First-principles data

Al₂Ga₂AsSb₃ (Fmm2), chemically ordered, Aem2 by PBEsol → formation enthalpy -0.16 eV atom⁻¹
Co4Al3Si (P4/mmm) by optPBE-vdW → formation enthalpy -0.56 eV atom⁻¹
Mo₂TaSi₃C₆ (P3m1) by SCAN (remark: doubtful: it includes the strain energy of another functional's geometry) → formation enthalpy 0.15 eV atom⁻¹
MgPb3SnTe5 (R3m), R3m order with 21% unlike pairs by PBEsol → formation enthalpy -0.44 eV atom⁻¹
CuMgKO₂ (P2/c) by PBEsol → formation enthalpy -1.58 eV atom⁻¹
AuHf₃ (P4/mmm) by LDA (remark: doubtful: it includes the strain energy of another functional's geometry) → formation enthalpy -0.31 eV atom⁻¹
CdMnSc₂C (P4/mmm) by PBEsol → formation enthalpy -0.41 eV atom⁻¹
InScSi₂ (P-3m1) by HSE06 → formation enthalpy -0.17 eV atom⁻¹
GaSbSeTe₂ (C2) by r2SCAN (remark: doubtful: it includes the strain energy of another functional's geometry) → formation enthalpy -0.15 eV atom⁻¹
NiPtFeTi (P4mm) by rSCAN (remark: doubtful: it includes the strain energy of another functional's geometry) → formation enthalpy -0.44 eV atom⁻¹
YLa₅Se₄ (I4/m) by SG4 → formation enthalpy -1.32 eV atom⁻¹
FeLiI₄ (P2/m) by rev-vdW-DF2 → formation enthalpy -0.75 eV atom⁻¹
Ga₆P₂AsSb₃ (P3m1) by HSE06 → formation enthalpy -0.30 eV atom⁻¹
CoFeV₁₀ (I4/mmm) by SevenNet-0 (machine-learned potential) → formation enthalpy -0.08 eV atom⁻¹
TaLa₂N₃O (Immm) by r2SCAN → formation enthalpy -2.02 eV atom⁻¹
C₆H₁₈N₈O₆S₂ (P-1) by rVV10 → formation enthalpy -0.55 eV atom⁻¹
CoFeBaP₂ (F222) by r2SCAN → formation enthalpy -0.82 eV atom⁻¹
CrCaF₆ (Fm-3m) by PBEsol → formation enthalpy -3.03 eV atom⁻¹
AlAg₂NaCl₆ (Fm-3m) by r2SCAN → formation enthalpy -1.15 eV atom⁻¹
rutile TiO₂ (P4₂/mnm) by SevenNet-0 (machine-learned potential) → formation enthalpy -3.06 eV atom⁻¹ [lab value: formation enthalpy = -944.18 kJ/mol, or -3.2619 eV/atom (rutile, 298 K)]
SnHg₅Se₅Te (Pmm2) by PET-OMAD-S (machine-learned potential) → formation enthalpy -0.16 eV atom⁻¹
Fe₃Ti₁₃ (Amm2) by PBEsol (remark: doubtful: the cells may differ in a second way, such as a distortion that only some of them made, so their differences needn't come from the stated change) → formation enthalpy -0.09 eV atom⁻¹
AlRu₄Ti₅ (P4/mmm) by r2SCAN+rVV10 → formation enthalpy -0.74 eV atom⁻¹
K₂LuLaF₈ (P4/mmm) by PBEsol → formation enthalpy -3.65 eV atom⁻¹
In5P2As2Sb (R3m) by PBEsol → formation enthalpy -0.14 eV atom⁻¹
AuCu₃S₂ (R32) by SG4 → formation enthalpy -0.02 eV atom⁻¹
Pd₂Ir₇ (P-62m) by PBEsol → formation enthalpy 0.23 eV atom⁻¹
TiBaSb₂ (Cmcm) by r2SCAN → formation enthalpy -0.80 eV atom⁻¹
CoScC (P4₂/mmc), FM by LDA (remark: doubtful: it includes the strain energy of another functional's geometry) → formation enthalpy -0.40 eV atom⁻¹
MoLi₃O₃F₃ (R3) by TM (remark: doubtful: it includes the strain energy of another functional's geometry) → formation enthalpy -2.58 eV atom⁻¹
Bi4Sb2S9 (Cm) by r2SCAN+D3(BJ) → formation enthalpy -0.41 eV atom⁻¹
Ga₆PtNi₃La (Amm2) by r2SCAN+rVV10 → formation enthalpy -0.58 eV atom⁻¹